Calculated properties

1. InP, carbon substituting for indium, with the pure elements as reservoirs: r2SCAN+rVV10 with HSE06 band edges (remark: not checked against measurements) defect formation energy at mid-gap 4.82 eV, most stable charge state with the Fermi level at midgap 1 e
2. B4C (space group Cm), chlorine in an interstitial position, with the pure elements as reservoirs: r2SCAN with HSE06 band edges (remark: a lower state may be missing; not checked against measurements) defect formation energy at mid-gap 7.26 eV, most stable charge state with the Fermi level at midgap 1 e
3. zinc-blende CdS (space group F-43m), F on S's site, with the pure elements as reservoirs: DFT-HSE06 (remark: not checked against measurements) defect formation energy at mid-gap -1.76 eV, most stable charge state with the Fermi level at midgap 1 e, formation energy at the VBM for charge state +1 -2.81 eV
4. ordered In0.75Al0.25As (space group P-43m), carbon in an interstitial position, an ordered alloy, with the pure elements as reservoirs: DFT-HSE06 (remark: a lower state may be missing; not checked against measurements) defect formation energy at mid-gap 4.56 eV, most stable charge state with the Fermi level at midgap 1 e, formation energy at the VBM for charge state +2 3.94 eV, formation energy at the VBM for charge state +1 4.04 eV, formation energy at the VBM for charge state 0 4.82 eV
5. trigonal YOF, ruthenium in an interstitial position, with the pure elements as reservoirs: DFT-HSE06 (remark: a lower state may be missing; a hybrid suits this metal reservoir poorly; not checked against measurements) defect formation energy at mid-gap 4.31 eV, most stable charge state with the Fermi level at midgap 2 e, formation energy at the VBM for charge state +4 -4.89 eV, formation energy at the VBM for charge state +3 -4.29 eV, formation energy at the VBM for charge state +2 -2.32 eV, formation energy at the VBM for charge state +1 1.69 eV
6. ordered Sc0.125Al0.875N (space group Cm), gallium substituting for aluminum, an ordered alloy, on the 2a site with 4 N neighbours at a mean 1.91 Å, with the pure elements as reservoirs: rev-vdW-DF2 with HSE06 band edges (remark: not checked against measurements) defect formation energy at mid-gap 1.96 eV, most stable charge state with the Fermi level at midgap 0.00 e
7. diamond cubic Si (space group Fd-3m), Zr on Si's site, with the pure elements as reservoirs: rev-vdW-DF2 with HSE06 band edges (remark: not checked against measurements) defect formation energy at mid-gap 1.95 eV, most stable charge state with the Fermi level at midgap 0.00 e
8. ferroelectric LiTaO3, silicon substituting for lithium, with the pure elements as reservoirs: r2SCAN with HSE06 band edges (remark: not checked against measurements) defect formation energy at mid-gap -1.79 eV, most stable charge state with the Fermi level at midgap 3 e
9. PbZrO3 (space group Pbam), tin substituting for lead, on the 4g site with 4 O neighbours at a mean 2.50 Å, with the pure elements as reservoirs: DFT-HSE06 (remark: not checked against measurements) defect formation energy at mid-gap 0.12 eV, most stable charge state with the Fermi level at midgap 0.00 e, formation energy at the VBM for charge state +2 -2.67 eV, formation energy at the VBM for charge state 0 0.12 eV, formation energy at the VBM for charge state -2 7.65 eV
10. Si2ON2 (space group Cmc21), Sc on Si's site, with the pure elements as reservoirs: DFT-HSE06 (remark: a lower state may be missing; a hybrid suits this metal reservoir poorly; not checked against measurements) defect formation energy at mid-gap 0.08 eV, most stable charge state with the Fermi level at midgap -1 e, formation energy at the VBM for charge state +1 2.40 eV, formation energy at the VBM for charge state 0 2.57 eV, formation energy at the VBM for charge state -1 3.38 eV, formation energy at the VBM for charge state -3 15.77 eV
11. normal spinel MgAl2O4, arsenic substituting for aluminum, with the pure elements as reservoirs: DFT-HSE06 (remark: not checked against measurements) defect formation energy at mid-gap 7.25 eV, most stable charge state with the Fermi level at midgap 2 e, formation energy at the VBM for charge state +2 0.06 eV, formation energy at the VBM for charge state 0 7.42 eV, formation energy at the VBM for charge state -2 19.48 eV, formation energy at the VBM for charge state -4 32.84 eV
12. ordered Ge0.25Si0.75 (space group P-4m2), phosphorus in an interstitial position, an ordered alloy, with the pure elements as reservoirs: rev-vdW-DF2 with HSE06 band edges (remark: a lower state may be missing; not checked against measurements) defect formation energy at mid-gap 3.00 eV, most stable charge state with the Fermi level at midgap 1 e
13. Si2CN4 (space group Aea2), indium substituting for silicon, with the pure elements as reservoirs: DFT-HSE06 (remark: not checked against measurements) defect formation energy at mid-gap 3.71 eV, most stable charge state with the Fermi level at midgap -1 e, formation energy at the VBM for charge state 0 5.94 eV, formation energy at the VBM for charge state -1 6.61 eV, formation energy at the VBM for charge state -3 17.20 eV
14. cubic Sc2O3 (space group Ia-3), interstitial Cu, with the pure elements as reservoirs: rev-vdW-DF2 with HSE06 band edges (remark: a lower state may be missing; not checked against measurements) defect formation energy at mid-gap 3.00 eV, most stable charge state with the Fermi level at midgap 1 e
15. α-Ga2O3 (space group R-3c), zinc substituting for gallium, with the pure elements as reservoirs: r2SCAN with HSE06 band edges (remark: not checked against measurements) defect formation energy at mid-gap 2.18 eV, most stable charge state with the Fermi level at midgap -1 e
16. ZnO, cerium substituting for zinc, with the pure elements as reservoirs: r2SCAN with HSE06 band edges (remark: not checked against measurements) defect formation energy at mid-gap -4.77 eV, most stable charge state with the Fermi level at midgap 2 e
17. polar orthorhombic HfO2 (space group Pca21), palladium in an interstitial position, with the pure elements as reservoirs: DFT-HSE06 (remark: a lower state may be missing; a hybrid suits this metal reservoir poorly; not checked against measurements) defect formation energy at mid-gap 5.44 eV, most stable charge state with the Fermi level at midgap 0.00 e, formation energy at the VBM for charge state +4 -2.08 eV, formation energy at the VBM for charge state +2 0.05 eV, formation energy at the VBM for charge state +1 2.51 eV, formation energy at the VBM for charge state 0 5.44 eV
18. rhombohedral BaTiO3, gallium substituting for titanium, with the pure elements as reservoirs: r2SCAN with HSE06 band edges (remark: not checked against measurements) defect formation energy at mid-gap 5.11 eV, most stable charge state with the Fermi level at midgap -1 e
19. YAl3N4 (space group Cm), cobalt in an interstitial position, an ordered alloy, with the pure elements as reservoirs: rev-vdW-DF2 with HSE06 band edges (remark: a lower state may be missing; not checked against measurements) defect formation energy at mid-gap 2.68 eV, most stable charge state with the Fermi level at midgap 1 e
20. Dy2O3 (space group Ia-3), In on Dy's site, on the 8a site with 6 O neighbours at a mean 2.28 Å, with the pure elements as reservoirs: DFT-HSE06 (remark: the guest's 4f shell is frozen; not checked against measurements) defect formation energy at mid-gap 5.15 eV, most stable charge state with the Fermi level at midgap 0.00 e, formation energy at the VBM for charge state 0 5.15 eV, formation energy at the VBM for charge state -2 14.99 eV
21. ZrO2 (space group Pca21), Au on Zr's site, with the pure elements as reservoirs: r2SCAN with HSE06 band edges (remark: not checked against measurements) defect formation energy at mid-gap 11.38 eV, most stable charge state with the Fermi level at midgap -1 e
22. 2H-WS2 (space group P63/mmc), gadolinium substituting for tungsten, with the pure elements as reservoirs: r2SCAN+rVV10 with HSE06 band edges (remark: not converged with the cell's size; the guest's 4f shell is frozen; not checked against measurements) defect formation energy at mid-gap 0.27 eV, most stable charge state with the Fermi level at midgap -1 e
23. bixbyite In2O3 (space group Ia-3), Ru on In's site, on the 8a site with 6 O neighbours at a mean 2.18 Å, with the pure elements as reservoirs: rev-vdW-DF2 with HSE06 band edges (remark: not checked against measurements) defect formation energy at mid-gap 0.82 eV, most stable charge state with the Fermi level at midgap 2 e
24. hexagonal GeO2, silicon in an interstitial position, with the pure elements as reservoirs: r2SCAN with HSE06 band edges (remark: a lower state may be missing; the guest may have taken a host atom's site; not checked against measurements) defect formation energy at mid-gap -1.66 eV, most stable charge state with the Fermi level at midgap 2 e
25. AlAs, nickel in an interstitial position, with the pure elements as reservoirs: DFT-HSE06 (remark: a lower state may be missing; a hybrid suits this metal reservoir poorly; not checked against measurements) defect formation energy at mid-gap 1.03 eV, most stable charge state with the Fermi level at midgap 0.00 e, formation energy at the VBM for charge state +1 0.07 eV, formation energy at the VBM for charge state 0 1.03 eV
26. cubic AlP, tin substituting for aluminum, with the pure elements as reservoirs: DFT-HSE06 (remark: not checked against measurements) defect formation energy at mid-gap 1.33 eV, most stable charge state with the Fermi level at midgap 1 e, formation energy at the VBM for charge state +1 0.19 eV
27. 4H-SiC (space group P63mc), platinum substituting for silicon, on the 2b site with 4 C neighbours at a mean 1.89 Å, with the pure elements as reservoirs: r2SCAN with HSE06 band edges (remark: not checked against measurements) defect formation energy at mid-gap 5.36 eV, most stable charge state with the Fermi level at midgap 0.00 e
28. ZnSe, copper in an interstitial position, with the pure elements as reservoirs: r2SCAN with HSE06 band edges (remark: a lower state may be missing; not checked against measurements) defect formation energy at mid-gap 1.33 eV, most stable charge state with the Fermi level at midgap 1 e
29. rutile TiO2 (space group P42/mnm), nitrogen in an interstitial position, with the pure elements as reservoirs: rev-vdW-DF2 with HSE06 band edges (remark: a lower state may be missing; not checked against measurements) defect formation energy at mid-gap 3.58 eV, most stable charge state with the Fermi level at midgap 3 e
30. α-GeTe, gallium substituting for germanium, with the pure elements as reservoirs: DFT-HSE06 (remark: not checked against measurements) defect formation energy at mid-gap -0.46 eV, most stable charge state with the Fermi level at midgap -1 e, formation energy at the VBM for charge state -1 -0.10 eV
31. In4AsP3 (space group P-43m), C on P's site, an ordered alloy, with the pure elements as reservoirs: r2SCAN+rVV10 with HSE06 band edges (remark: not checked against measurements) defect formation energy at mid-gap 3.18 eV, most stable charge state with the Fermi level at midgap -1 e
32. WO3 (space group P21/c), carbon substituting for oxygen, on the 4e site with 2 W neighbours at a mean 1.97 Å, with the pure elements as reservoirs: rev-vdW-DF2 with HSE06 band edges (remark: a lower state may be missing; an unsure finite-size correction; not checked against measurements) defect formation energy at mid-gap -2.19 eV, most stable charge state with the Fermi level at midgap 6 e